Simulation summary

- β-Si3N4(0001) with 6.0 NH2 and 6.0 NH per nm², etch step (*N)2(*NH)ZrF + HF(g) + H2O(g) → (*N)2ZrF2···*NH2 + H2O(g) (HF adding across the Zr-N back bond (to *NH), with H2O as the proton's relay; Zr in place of the reacting Si atom; the site also has a dative bond to *NH), 1.50 nm² cell: transition-state theory on r2SCAN+rVV10 (remark: this method missed its lab check on barriers; a proton is already shared or passed in the adsorbed state) base-10 logarithm of the first-order rate constant in s⁻¹ for reaction of the adsorbed reactant at 25 °C 3.4, base-10 logarithm of the first-order rate constant in s⁻¹ for reaction of the adsorbed reactant at 250 °C 7.2, base-10 logarithm of the first-order rate constant in s⁻¹ for reaction of the adsorbed reactant at 600 °C 9.1
- layered hexagonal phase of ZnO with zirconium on 4.17% of the cation sites and a compensating cation-vacancy concentration of 4.17% of those sites, constrained to stay flat, zero external stress, random alloy modelled by one Zn44Zr2O48 SQS: r2SCAN+rVV10 effective coordination number (ECN) of Zn 4.3, mean bond length of zinc atoms 2.018 Å, effective coordination number (ECN) of Zr 4.5, mean bond length of zirconium atoms 2.017 Å, effective coordination number (ECN) of O 4.2, mean bond length of oxygen atoms 2.019 Å
- Si-N bond cleavage in Si(NH2)3-N(SiH3)2 (silicon nitride cluster model) by H2O2 in water, O-O bond of H2O2 retained, extra explicit waters: 3, etchant: 1 M, mechanism: associative: PBE0-D3(BJ)/SMD//B3LYP-D4 (remark: this method missed its lab check; probably overstates the barrier, as another protonated group would leave first; rough, as its top isn't a saddle; ωB97M-V's Si-N barriers are far below those from measured etch rates) ΔG‡(25 °C, largest rise from reactants or any earlier minimum, incl. off-path) 75.3 kJ mol⁻¹, base-10 logarithm of the per-bond Eyring rate in s⁻¹ at 25 °C and an etchant concentration of 1 mol L⁻¹ -0.4
- vapor-phase conversion of ScBr3 and SiCl3 into ScBr2 and SiBrCl3 by an abstraction mechanism: r2SCAN-D4 on a saddle from the learned potential OrbMol-v2 (remark: not checked against measurements; DFT didn't confirm this saddle) saddle-point electronic energy relative to the reactant asymptote on the doublet potential energy surface -44.9 kJ mol⁻¹
- the gas-phase oxidative addition Pt(CH3)2(CO)2 + CH4 → PtH(CH3)3(CO)2: transition-state theory with Eckart tunneling on PW6B95-D3(BJ)//ωB97X-D3(BJ) (remark: the same calculation in ωB97M-V missed its lab check on rates; may be far slower at low pressure) base-10 logarithm of the limiting high-pressure rate constant k∞ in cm³ molecule⁻¹ s⁻¹ at 100 °C -47.2, base-10 logarithm of the limiting high-pressure rate constant k∞ in cm³ molecule⁻¹ s⁻¹ at 200 °C -40.0, base-10 logarithm of the limiting high-pressure rate constant k∞ in cm³ molecule⁻¹ s⁻¹ at 300 °C -35.2, base-10 logarithm of the limiting high-pressure rate constant k∞ in cm³ molecule⁻¹ s⁻¹ at 400 °C -31.8
- AlN (aluminium nitride), complex formed by a N interstitial and a N interstitial, charge +1, spin 1/2, about C1 symmetry, nucleus: Al with 4 N at 1.87 to 1.88 Å, 2.76 Å from the atom with the most spin: DD-PBE0 on HSE06 geometries (remark: the isotropic part lacks core polarization) ²⁷Al Fermi contact coupling A_iso 29.0 MHz, ²⁷Al anisotropic hyperfine constant b (A∥ = a + 2b) 2.77 MHz
- TiSi2 (Fddd), interstitial P, most stable site, P taken from P2 gas: r2SCAN+rVV10 on rescaled r2SCAN geometries (remark: not checked against measurements; the lowest interstitial has a host atom off its site, which may take a high barrier to reach; in the undisturbed crystal it would dissolve less, bind to vacancies more strongly and perhaps move faster) dissolution energy neglecting zero-point vibrations 0.90 eV, heat of solution with the ZPE correction calculated in r2SCAN 0.92 eV
- HCOO on Mo(110) with 1.8 preadsorbed CH2CHCHCH2 per nm², slab cell with a surface area of 1.12 nm²: rev-vdW-DF2 (remark: the layer has a lower arrangement that the search missed) smallest bond length between O of the adsorbate and Mo of the surface 2.17 Å, smallest bond length between C of the adsorbate and Mo of the surface 2.22 Å, longest O–C bond in the adsorbed species 1.38 Å, C–H bond length in the adsorbate 1.10 Å